DFT results

When the 99Ru Mössbauer spectrum of Au2RuF8 (P-1) is calculated with r²SCAN+rVV10, the Ru isomer shift δ (vs. Ru metal) is -0.10 mm/s, the Ru Mössbauer quadrupole coupling constant e²qQ is 0.83 mm/s, the Ru-site V<sub>zz</sub> is 10.8 ×10²¹ V/m² and the EFG asymmetry parameter η at the Ru site is 0.85. We ran DFT-r2SCAN on hexagonal Hg (P6/mmm) (remark: metallic, and in good metals electrons carry most of the heat) and found that its bulk/shear modulus ratio is 7.27, its longitudinal sound velocity is 1.38 km s⁻¹, its transverse sound velocity is 0.47 km s⁻¹, its average sound velocity is 0.54 km s⁻¹, its Debye characteristic temperature is 53 K and its κ<sub>min</sub> is 0.14 W/(m K). Experimentally, Hg (solid, R-3m) has a longitudinal speed of sound of 1.7 km/s (solid, probably near melting point) and a Debye temperature of 72 K (solid mercury). When orthorhombic Ca<sub>5</sub>YAg<sub>6</sub> (Cmmm) is calculated with DFT-r2SCAN, the V/N is 25 Å³ per atom. When monoclinic Hf<sub>2</sub>PtCu (P2<sub>1</sub>/m) is calculated with DFT-r2SCAN, the reflectivity at 450 nm is 41 %, the reflectivity at 550 nm is 52 %, the reflectivity at 633 nm is 57 % and the reflectivity at 650 nm is 57 %. We ran r²SCAN+rVV10 on monoclinic Sr<sub>8</sub>NiPd<sub>2</sub> (C2/m) and found that its ρλ product along the least favorable axis is 60.3 ×10⁻¹⁶ Ω m² and its spin polarization P of the electric current is -16 %. We ran DFT-r2SCAN on tetragonal ZnIn<sub>3</sub> (P4/mmm) and found that its electronic DOS at the Fermi energy is 0.37 per eV per atom. We ran DFT-r2SCAN on tetragonal Cu<sub>6</sub>TiMoSe<sub>8</sub> (P-42m) and found that its average partial charge on copper by Bader partitioning is 0.37 e, its average partial charge on titanium by Bader partitioning is 1.58 e, its average partial charge on molybdenum by Bader partitioning is 1.12 e and its average partial charge on selenium by Bader partitioning is -0.62 e. We ran r²SCAN+U on rhombohedral Ba<sub>3</sub>Co<sub>2</sub>O<sub>8</sub> (R-3m) and found that its net spin moment is 0.0 μ_B/atom.